Computed values

* Ti3Cu4 (space group I4/mmm), -1% biaxial strain in the (001) plane: EAM (force field) (remark: doubtful: it relaxed to a cell whose proportions differ from the given one's by over 8%; without LO-TO splitting) highest zone-center phonon 278 cm⁻¹